## Al (100) on TiO2 (101) [I4_1/amd]
r2SCAN+rVV10 results
remark: this method failed a lab check: work of separation
interface separation energy: 1.01 J m-2

## In (101)/CdF2 (111) Schottky contact
r2SCAN+rVV10 with HSE06 band edges results
remark: this method failed a lab check: a barrier's change between two metals on one substrate
n-type barrier height: 0.194 eV
p-type barrier height: 5.03 eV

## MgO2H2 (0001) on hexagonal CdSe (10-10)
r2SCAN+rVV10 results
interface separation energy: 0.216 J m-2
smallest cross-interface atomic separation: 2.51 angstrom
interfacial dipole: -0.499 eV

## HfN (100) on Hf2S (10-10)
r2SCAN+rVV10 results
interface separation energy: 1.99 J m-2
smallest cross-interface atomic separation: 2.41 angstrom
Φ(HfN) − Φ(Hf2S): -2.05 eV

## Fm-3m TbAs(100) on Fm-3m NaBr(100), fit 2
r2SCAN+rVV10 results
remark: this method failed a lab check: work of separation
interface separation energy: 0.288 J m-2

## LiCl (100) on Ba2OTe (001)
r2SCAN+rVV10 with HSE06 band edges results
band offset VBM(LiCl) − VBM(Ba2OTe): -2.73 eV
band offset CBM(LiCl) − CBM(Ba2OTe): 2.75 eV

## SnS2 (0001) on As2Te3 (001)
r2SCAN+rVV10 results
interface separation energy: 0.232 J m-2
smallest cross-interface atomic separation: 3.20 angstrom
interfacial dipole: 0.473 eV

## TiO2 (100) [P4_2/mnm] on ZnSe (100)
r2SCAN+rVV10 results
interface separation energy: 0.277 J m-2
smallest cross-interface atomic separation: 2.09 angstrom
interfacial dipole: -0.151 eV

## InAs (001)/Zr5Si3 interface
r²SCAN results
energy per unit interface area: -0.144 J m-2

## MgAl2O4 (110) on InP (110)
r2SCAN+rVV10 results
interface separation energy: 1.11 J m-2
smallest cross-interface atomic separation: 2.16 angstrom
interfacial dipole: -0.390 eV

## BiScHf2O8 (P2)
r²SCAN results
modulus of rigidity: 74 GPa
Young's modulus E: 193 GPa

## Ga0.75In0.25N/Ga0.125Al0.875N heterojunction on a (0001) GaN substrate
HSE06 + spin-orbit coupling results
band offset CBM(Al0.875Ga0.125N) − CBM(In0.25Ga0.75N): 1.76 eV
theoretical E_g(Ga0.75In0.25N): 2.30 eV
theoretical E_g(Ga0.125Al0.875N): 4.80 eV